[rev-vdW-DF2] ZnBaSbP (P4/nmm, #129): net magnetization = 0.0 μB/atom
[r²SCAN+rVV10] CsTaS3 (P63/mmc), (11-22) surface (remark: perhaps lowered by a distortion): specific surface energy = 0.3 J m⁻²
[HSE06] Be11Zn2S12 (C2, #5), temperature: 300: lattice thermal conductivity along the most conductive direction at 300 K from the Boltzmann transport equation with HSE06 = 35.11 W/m·K, direction-averaged LTC in the isotopically pure limit at 300 K (phonon BTE at the HSE06 level) = 26.20 W/m·K, relative weight of the four-phonon channel in the scattering of phonons that carry heat, from HSE06-based Boltzmann transport at 300 K = 8.6 %, HSE06 BTE mean free path Λ_50 at 50% thermal conductivity accumulation at 300 K = 53.6 nm, κ_lat (a axis, 300 K, HSE06 BTE) = 35.04 W/m·K, HSE06 phonon thermal conductivity in the b direction at 300 K from Boltzmann transport theory = 34.70 W/m·K
[r²SCAN+rVV10] 2H-MoS2 (P63/mmc): exfoliation energy per unit area = 22.8 meV/Å^2
[HSE06+D3] wurtzite magnesium telluride: net magnetization = 0.0 μB/atom
[r2SCAN] CaCuTeF (P4/nmm): volumetric mass density = 5.52 g/cm³, energy above the lowest-energy combination of other phases = 49 meV atom⁻¹, cohesive energy E_c = 4.33 eV per atom
[HSE06+D3] GaTeCl (Pnnm, #58): net magnetization = 0.0 μB/atom
[r²SCAN+rVV10] Hg3Zn5Se8 (P-4): net magnetization = 0.0 μB/atom
[HSE06] ZnGaAlGeN4 (I-4): theoretical E_g (direct) = 3.55 eV, volumetric mass density = 5.45 g/cm³, energy above the lowest-energy combination of other phases = 19 meV atom⁻¹
[phonons alone in r²SCAN, at 300 K] Li7Si2 (P-3m1, #164), spin-orbit: if heavy: phonon-limited electrical resistivity at 300 K (r2SCAN, including any spin-orbit correction) = 23.22 μΩ cm, conduction-electron mean free path at 300 K calculated with r2SCAN plus any correction for spin-orbit interaction = 9.7 nm
[r2SCAN] CoMn5S4 (Pm): net magnetization = 0.0 μB/atom
[full matrix elements in PBEsol, on HSE06's bands] Mg3HgS4 (P-43m): electron mobility μ_e (full matrix elements) = 210 cm2/V·s, hole mobility calculated with full matrix elements = 10 cm2/V·s